Calculated properties

Calculations on a (11-20) film of Zr2WVC4 (about 8 Å thick) with optB88-vdW yield a density of states N(E) averaged over approximately EF ± 0.2 eV of 0.408 states/eV per atom.
Calculations on the (001) surface of Co4AgSe8 (F-43m) (14.9 Å film) with HSE12 yield a density of states N(E) averaged over approximately EF ± 0.2 eV of 0.260 states/eV per atom.
With r²SCAN, we obtain for a (001) film of LaIr4Ge6 (about 9 Å thick (on the ordered crystal's own axes), with Si for the outermost Ge) a density of states N(E) averaged over approximately EF ± 0.2 eV of 0.284 states/eV per atom.
With HSE06, we obtain for the (11-20) surface plane of C40 tantalum disilicide (slab thickness = 3.2 Å) (remark: doubtful) a density of states N(E) averaged over approximately EF ± 0.2 eV of 0.292 states/eV per atom.
Calculations on the (101) surface plane of MnCo3Al2 (#123) (slab thickness = 10.7 Å) with r²SCAN (remark: doubtful: the cell isn't fully relaxed) yield a density of states N(E) averaged over approximately EF ± 0.2 eV of 0.399 states/eV per atom, a spin polarization P close to the Fermi level of 7.10 % and a maximum local spin moment of 3.795 Bohr magnetons.
With r²SCAN+D4, we obtain for the (100) surface of CuZn2Al (I4/mmm) (5.6 Å film) (remark: doubtful) a density of states N(E) averaged over approximately EF ± 0.2 eV of 0.337 states/eV per atom.
Calculations on the (010) surface plane of Ba4Sr2Ca3 (#12) (slab thickness = 4.7 Å) with r²SCAN (remark: doubtful) yield a density of states N(E) averaged over approximately EF ± 0.2 eV of 1.735 states/eV per atom.
Calculations on the (010) surface plane of Mg2Y2Cu (#72) (slab thickness = 13.5 Å) with r²SCAN yield a density of states N(E) averaged over approximately EF ± 0.2 eV of 0.898 states/eV per atom.
With r²SCAN+SOC, we obtain for LaTi2Ga4 (I4/mmm) a density of states N(E) averaged over approximately EF ± 0.2 eV of 0.767 states/eV per atom.
Calculations on the (11-20) surface plane of Ca2LaZn2Ga2 (#166) (slab thickness = 11.1 Å) with GGA-PBEsol (remark: doubtful: the cells may differ in a second way, such as a distortion that only some of them made, so their differences needn't come from the stated change) yield a density of states N(E) averaged over approximately EF ± 0.2 eV of 0.679 states/eV per atom.
With GGA-PBEsol, we obtain for Ag3Al7 (#12) a density of states N(E) averaged over approximately EF ± 0.2 eV of 0.319 states/eV per atom, an isotropic shear modulus μ (Hill approximation) of 32.11 GPa, an E_Hill of 86.58 GPa, a Voigt-Reuss-Hill Poisson ratio ν_VRH of 0.348, an isotropic aggregate VP of 5.136 km s⁻¹ and a transverse sound velocity vt of the polycrystalline aggregate of 2.478 km s⁻¹.
With GGA-PBEsol, we obtain for the (101) surface of Mn2FeB2 (P4/mbm) (5.1 Å film) a density of states N(E) averaged over approximately EF ± 0.2 eV of 0.794 states/eV per atom, a spin polarization P close to the Fermi level of 16.24 % and a maximum local spin moment of 2.946 Bohr magnetons.